{"compound": "substitutional Zn on the Ru site at the Σ5(310)[001] symmetric tilt grain boundary of CsCl-type RuAl", "system": "solute coverage of 1.18 nm⁻²", "method": "r2SCAN", "shortest Zn-Al distance [Å]": 2.39, "shortest Zn-Ru distance [Å]": 2.50, "Bader charge of the Zn solute [e]": -0.02, "expansion normal to the boundary, relative to the clean one [Å]": 0.01}